formula	case	method	remark	result
the reaction Ni(cyclo[CCHCHCHCH])(CH2CHCH2)* → Ni(CH2CHCH2)* + cyclo[CCHCHCHCH]* on Ni(111)	-	r²SCAN+rVV10//rev-vdW-DF2	this method puts whole depositions too far uphill	reaction energy (each species adsorbed separately) 1.04 eV
reaction Ru(tmm)(CO)3* → Ru(tmm)(CO)2* + CO* on Ru(10-15)	tmm: trimethylenemethane	optB88-vdW//rev-vdW-DF2	this method puts whole depositions too far uphill	reaction energy (each species adsorbed separately) -0.92 eV
Si(100)-(2×1):F with one F on each dimer atom	etch step (*Ge)SiF3 + *Ge-F → *Ge + *Ge + SiF4(g) (SiF4 leaving, with a neighbour's F; once the site has reacted with 2 F2; Ge in place of two of the site's Si neighbours), cell area 1.18 nm²	rev-vdW-DF2//r²SCAN+rVV10	not checked against measurements	reaction energy (to the adsorbed products, before desorption) -0.74 eV
dissociation step *CH2N(CH2)CH2C(CH2)O → *CH2C(CH2)O + *CH2NCH2 on the (111) facet of Cu	-	RPBE//rev-vdW-DF2	not checked against measurements	reaction energy (each species adsorbed separately) 0.12 eV
step in which adsorbed CHCCHC and adsorbed O react to give adsorbed CCHCC and adsorbed OH on Co(0001)	-	RPBE//rev-vdW-DF2	not checked against measurements	reaction energy (each species adsorbed separately) 0.66 eV
a-Al2O3 (7.2 OH/nm²)	reaction O-[C3H7Cl2Si]* + MoO2Cl2 → O-MoOCl2(O[C3H7Cl2Si])* at a full inhibitor layer of trichloro(propyl)silane (bound by Si(nPr)Cl3 + H* → SiC3H7Cl2* + HCl; 2.7 per nm²), supercell area of 1.11 nm²	HSE06-D3(BJ)//r²SCAN+rVV10	not checked against measurements; one patch of a glass that a learned potential made; the slab has a lower form	reaction energy (from the separated reactants to the adsorbed products) -1.17 eV
dissociation of adsorbed O3 into adsorbed O2 and O on Ir(111)	-	optB88-vdW//rev-vdW-DF2	not checked against measurements	reaction energy (each species adsorbed separately) -2.23 eV
decomposition of B2* to 2 B* on Al-terminated RuAl(100)	-	rev-vdW-DF2	not checked against measurements	reaction energy (each species adsorbed separately) 1.36 eV